When the surface step RuF5* + AlH3* → AlH3F* + RuF4* on the aluminum-terminated (100) face of RuAl is calculated with RPBE//rev-vdW-DF2, the barrier height from the separately adsorbed reactants is 0.78 eV.
When MoHF4 adsorbed on Mo(110) is calculated with rev-vdW-DF2 (remark: this method missed its lab check; some starts fell apart, so it may be short-lived), the formation energy referenced to solid Mo and gas-phase HF and H2 is -4.12 eV.
When the ligand transfer O* + Hhfac → O-H* + hfac*, which hands hfac to a top Si atom (originally bonded to 4 O) on amorphous SiO2 with 1.4 free OH per nm² (1.45 nm² cell) is calculated with rev-vdW-DF2//r²SCAN+rVV10 (remark: not checked against measurements; one patch of a glass that a learned potential made; the site is in a strained three-membered ring; the surface is metastable, as it has a lower form), the initial-state adsorption energy E_ads (negative values indicate binding) is -0.86 eV.
When the F-loss channel forming SbOF2⁻ in DEA to gaseous SbOF3 is calculated with PBE0-D3(BJ)//ωB97X-D3(BJ) (remark: not checked against measurements), the thermochemical threshold at 0 K is -0.26 eV.
When LaZn5 (P6/mmm) (r2SCAN structure) is calculated with HSE06 + Boltzmann transport with a constant mean free path (remark: the same calculation in r2SCAN missed its lab check), the ordinary Hall coefficient R_0 at 295 K in a weak field parallel to a (negative for electron-like carriers) is 0.870 ×10⁻¹⁰ m³/C, the initial slope dρ_H/dB of the ordinary Hall resistivity at 295 K for B ∥ c (negative if electron-like) is 7.62 ×10⁻¹⁰ m³/C and the ordinary Hall effect (OHE) coefficient averaged over orientations at 295 K (weak field, negative for electrons) is 3.12 ×10⁻¹⁰ m³/C.
When a cycloocta-1,5-diene adlayer on Pt(111) (1.69 nm² cell, cod: 1,5-cyclooctadiene) is calculated with rev-vdW-DF2 (remark: a forced packing, past saturation), the surface work function at 3.5 adsorbates/nm² is 4.33 eV, the mean Bader charge per adsorbate at 3.5 per nm² is -0.01 e, the surface work function at 4.1 adsorbates/nm² is 4.19 eV and the mean Bader charge per adsorbate at 4.1 per nm² is -0.02 e.
When MoCl5 adsorbed on a full inhibitor layer of aniline (bound by aniline + OH* → C6H6N* + H2O; 4.2 per nm²) on amorphous HfO2 with 6.7 OH per nm² (1.19 nm² cell, gas at 10 Pa) is calculated with transition-state theory on rev-vdW-DF2//r²SCAN+rVV10 (remark: not checked against measurements; one patch of a glass that a learned potential made; the adsorbed precursor is ionized, so this holds only at about one per cell; with estimated vibrations), the log10 of the equilibrium fractional coverage by the intact molecule at 400 °C, ignoring reactions is -7.9.
We ran ωB97M-V//ωB97X-D3(BJ) on the bimolecular gas-phase exchange CuCl + AlH(CH3)2 → CuH + Al(CH3)2Cl and found that its transmission coefficient κ (Eckart tunneling, highest TS, 100 °C) is 1, its transmission coefficient κ (Eckart tunneling, highest TS, 200 °C) is 1, its transmission coefficient κ (Eckart tunneling, highest TS, 300 °C) is 1 and its transmission coefficient κ (Eckart tunneling, highest TS, 400 °C) is 1.
We ran a collision-limit estimate on ωB97M-V//PBE0-D3(BJ) on the gas-phase reaction B(OH)2 → B(OH) + OH (remark: not checked against measurements) and found that its log10 of the upper-bound first-order rate constant (s⁻¹) in the high-pressure limit at 200 °C is -26.2, its log10 of the upper-bound first-order rate constant (s⁻¹) in the high-pressure limit at 300 °C is -18.5 and its log10 of the upper-bound first-order rate constant (s⁻¹) in the high-pressure limit at 400 °C is -13.1.
When the gas-phase ion-pair formation e⁻ + AlCl(NMe2) → AlCl⁻ + NMe2⁺ + e⁻ is calculated with ωB97M-V//ωB97X-D3(BJ) (remark: not checked against measurements; a ground state's spin is unsure; the ion is taken intact, though it has a lower isomer), the thermochemical threshold at 0 K is 10.50 eV.
When the gas-phase dissociative ionization e⁻ + SnH(OMe) → Sn(OMe)⁺ + H + 2 e⁻ is calculated with ωB97M-V//ωB97X-D3(BJ) (remark: not checked against measurements), the thermochemical threshold at 0 K is 9.09 eV.
When a self-supporting (112)-cut sheet of tetragonal anatase (I41/amd) TiO2 made up of 6 layers of cations (at +2% biaxial strain, bare) is calculated with PBEsol on r²SCAN+rVV10 geometries (remark: not checked against measurements; these methods wrongly put other TiO2 phases below rutile), the energy relative to the bulk rutile (P42/mnm) phase without strain is 213.2 meV per cation and the energy of the equally strained crystal that it was cut from relative to the bulk rutile (P42/mnm) phase without strain is -44.2 meV per cation.
We ran GGA-PBEsol on Al3Sc (Pm-3m) (L12 structure, in tension along [100], other stresses relaxed) (remark: past the first instability in r2SCAN) and found that its true tensile stress σ at ε = 15% is 15.0 GPa, its true tensile stress σ at ε = 17.5% is 15.8 GPa, its true tensile stress σ at ε = 20% is 16.7 GPa, its true tensile stress σ at ε = 22.5% is 17.5 GPa, its true tensile stress σ at ε = 25% is 18.0 GPa and its true tensile stress σ at ε = 27.5% is 18.3 GPa.
We ran HSE06 (relaxed in HSE06) on O at an interstitial site in amorphous In-Ga oxide (In:Ga = 1:2 at. ratio) (at a site where it rests at charge 0 as a peroxide ion, with O bonded to Ga at 1.90 Å, Ga at 1.97 Å, and O bonded to In at 2.15 Å, In at 2.26 Å) (remark: a learned potential made the glass; not checked against measurements, and a related check on crystals missed; one site in one model) and found that its defect correlation energy U_eff is -0.64 eV.
When a slab model of the orthorhombic Pca21 Hf0.5Zr0.5O2 (100) surface (free-standing, 6 cation layers) (polar axis c, Hf and Zr in alternate planes, with 3 H2O taken up on each face per 26 Å² cell) is calculated with LDA on r²SCAN+rVV10 geometries (remark: the same calculation in r2SCAN+rVV10 missed its lab check), the surface energy (mean of both faces, relative to the crystal and free H2O at 0 K) is -1.06 J m⁻² and the adsorption energy per H2O relative to the bare film (negative if favorable) is -1.529 eV.
We ran HSE06-D3(BJ) on r²SCAN+rVV10 geometries on a bilayer of WSSe (Se-W-S from the bottom) on MoSe2 midway between AbA BcB and AbA CaC stacking (sites lettered from the bottom, anions in capitals, strained to a common lattice) (remark: not checked against measurements) and found that its potential step ΔV (upper minus lower vacuum) is -710.2 mV.
When an isolated pair of neutral Ar and Ga atoms (lowest electronic state found, spin-unrestricted) is calculated with scalar-relativistic Hartree-Fock (remark: unlike r2SCAN's), the difference between the numbers of majority- and minority-spin electrons at 0.5 Å is 3.
When the Σ27 (115)[1-10] symmetric tilt grain boundary in rock-salt HfN is calculated with r²SCAN (remark: not checked against measurements), the specific grain boundary energy is 1.75 J m⁻² and the interfacial excess volume per unit area is 0.69 Å.
When an F atom (in F5W; bonded to W; F-W 1.92 Å) of the adsorbed product of the step N-H* + WF6 → N-WF5* + HF on β-Si3N4 (0001) with surface densities of 6.0 nm⁻² for NH2 and 6.0 nm⁻² for NH (coverage 0.67 per nm²) is calculated with r²SCAN ΔSCF on r²SCAN+rVV10 geometries (remark: not checked against measurements; the product may have lower forms; less sure, as electrons probably drifted into a level that the hole pulls down), the F 1s binding energy shift relative to F bonded to W in gas-phase WF6 is -6.14 eV and the F 1s core-level shift minus its initial-state part, relative to F bonded to W in gas-phase WF6 is -1.16 eV.
We ran harmonic transition-state theory on rev-vdW-DF2 on the reaction Ru(acac)3* + O* → Ru(CH3C(O)CHC(CH2)O)(acac)2* + OH* on Ru(0001) (acac: acetylacetonate) (remark: this method missed its lab check on barriers; an adsorbed state has a lower form, perhaps behind a barrier; the barrier may be too low, as DFT didn't follow the whole path) and found that its log10 of the forward reaction rate per site in s⁻¹ at unit coverages and 200 °C is 1.8, its log10 of the forward reaction rate per site in s⁻¹ at unit coverages and 300 °C is 3.7 and its log10 of the forward reaction rate per site in s⁻¹ at unit coverages and 400 °C is 5.0.
We ran PBE0-D3(BJ) on r²SCAN+rVV10 geometries on the reaction Ge-S + H2O → Ge-OH + H-S of one molecule with one Ge-S bond in amorphous-phase GeS2 (at one 2.23 Å bond picked as typical, with the attacked Ge bonded to 4 S, and the leaving S to 2 Ge at an angle of 109° to the bond) (remark: the same calculation in r2SCAN+rVV10 missed its lab check on reaction energies; a learned potential made the glass) and found that its ΔE_rxn (vs. free molecule + empty glass, negative = favourable) is 0.53 eV.
When the gas-phase dissociation HfHF3⁻ → HfF3⁻ + H is calculated with ωB97M-V//ωB97X-D3(BJ) (remark: not checked against measurements), the ΔE_diss(0 K) is 2.41 eV.
When the point defect F_i in OsAl (Pm-3m) (most stable site, F next to 2 Al and 2 Os) is calculated with r²SCAN (remark: rough, from a coarse k-mesh), the Ω_rel is 14.7 Å^3.
When the reaction CH3* → CH2* + H* on Si-terminated ZrSi2(021) (axes c < a < b) is calculated with rev-vdW-DF2 (remark: not checked against measurements), the Δ_rE for separately adsorbed species is 0.31 eV.